Computed values

## Ge4 Ni5 Pd1 Pt1 (#156), neutral Pt antisite on the Ge site (PtGe) (7-fold site), 33-atom cell, chemical potentials of the pure elements
HSE06 hybrid DFT results
remark: doubtful: it includes the strain energy of another functional's geometry
defect formation enthalpy ΔH_f: 1.73 eV

## Pt7 Rh2 (#162), neutral missing Pt atom (VPt) (next to 10 Pt and 2 Rh), supercell of 27 atoms, under rhodium-rich conditions
r2SCAN meta-GGA results
defect formation enthalpy ΔH_f: 0.70 eV

## As3 Ga2 In5 Sb4 (#8), neutral Sb antisite on the In site (SbIn) (site 5 of 5), 42-atom cell, chemical potentials of the pure elements
r2SCAN+D3(BJ)-ATM results
defect formation enthalpy ΔH_f: 1.64 eV

## Ga1 Ge3 Ir4 Y2 (#115), neutral missing Y atom (VY), 30-atom cell, chemical potentials of the pure elements
SevenNet-l3i5 (machine-learned potential) results
defect formation enthalpy ΔH_f: 3.84 eV

## Au2 Cu3 In1 Sn6 (#8), neutral Au antisite on the Cu site (AuCu) (next to 1 Cu, 1 In and 6 Sn), 36-atom cell, chemical potentials of the pure elements
r2SCAN meta-GGA results
defect formation enthalpy ΔH_f: -0.32 eV

## Au1 Na2 Sn3 (#194), neutral Au antisite on the Na site (AuNa) (6-fold site), 24-atom cell, chemical potentials of the pure elements
HSE06 hybrid DFT results
remark: doubtful: it includes the strain energy of another functional's geometry
defect formation enthalpy ΔH_f: 1.29 eV

## S6 Sc5 Y1 (#12), neutral N interstitial defect (N(i)), 36-atom cell, chemical potentials of the pure elements
r2SCAN meta-GGA results
defect formation enthalpy ΔH_f: -0.01 eV

## Hf1 Nb2 O9 Sr3 (#123), neutral missing Nb atom (VNb), 30-atom cell, chemical potentials of the pure elements
HSE06 hybrid DFT results
remark: doubtful: it includes the strain energy of another functional's geometry
defect formation enthalpy ΔH_f: 5.87 eV

## Na2SO3 (P-3), neutral Na vacancy (site 1 of 3), 36-atom cell, from the pure elements
DFT-LDA results
remark: doubtful: it includes the strain energy of another functional's geometry
defect formation enthalpy ΔH_f: 4.03 eV

## WMoSSe3 (P-6m2), neutral Se vacancy (site 3 of 3), 36-atom cell, from the pure elements
optB88-vdW results
remark: doubtful: it includes the strain energy of another functional's geometry
defect formation enthalpy ΔH_f: 2.54 eV

## Fe7 Ir1 (#139), neutral missing Fe atom (VFe) (site 1 of 3), supercell of 32 atoms, under iron-rich conditions
MS-B86bl results
remark: doubtful: it includes the strain energy of another functional's geometry
defect formation enthalpy ΔH_f: 2.04 eV

## Al2 Mg1 Se4 (#111), neutral Al antisite on the Mg site (AlMg), 28-atom cell, chemical potentials of the pure elements
DFT (PBEsol) results
defect formation enthalpy ΔH_f: 2.15 eV

## Cd5 S1 Se7 Zn3 (#160), neutral missing Se atom (VSe) (site 2 of 7), 48-atom cell, chemical potentials of the pure elements
r2SCAN meta-GGA results
defect formation enthalpy ΔH_f: 2.77 eV

## copper aluminum telluride, neutral missing Cu atom (VCu) in a sheet, 36-atom cell, chemical potentials of the pure elements
HSE06 hybrid DFT results
remark: doubtful: it includes the strain energy of another functional's geometry
defect formation enthalpy ΔH_f: 0.73 eV

## Fe2 Ni1 Pt1 (#139), neutral missing Pt atom (VPt), 32-atom cell, chemical potentials of the pure elements
r2SCAN meta-GGA results
defect formation enthalpy ΔH_f: 2.82 eV

## Au1 Bi2 Sb1 (#166), neutral missing Bi atom (VBi), 28-atom cell, chemical potentials of the pure elements
r2SCAN meta-GGA results
defect formation enthalpy ΔH_f: 1.41 eV